Calculated properties

m-HfO2, Nb_Hf-V_O complex, charge +2, spin 1/2, on the O site with 3 Hf at a mean 2.08 Å, about C1 symmetry
functional: r2SCAN on HSE06 geometries
net spin on all the Hf atoms: 0.20 electrons
net spin on all the Nb atoms: 0.50 electrons
net spin on all the O atoms: 0.30 electrons

HfSiO4 [No. 141], Zn_Hf, charge -1, spin 1/2, about Cs symmetry
functional: PBEsol on HSE06 geometries
remark: this charge is never the stable one
net spin on all the Hf atoms: -0.01 electrons
net spin on all the O atoms: 1.01 electrons
net spin on all the Si atoms: -0.01 electrons
net spin on all the Zn atoms: 0.01 electrons

HfZrO4 [No. 7], Mg_Hf-Ti_Hf complex, polar orthorhombic phase, Hf and Zr in alternate (001) planes, charge -1, spin 1/2, about C1 symmetry
functional: PBEsol on HSE06 geometries
remark: this charge is never the stable one
net spin on all the Hf atoms: -0.01 electrons
net spin on all the Mg atoms: 0.00 electrons
net spin on all the O atoms: 1.03 electrons
net spin on all the Ti atoms: 0.00 electrons
net spin on all the Zr atoms: -0.02 electrons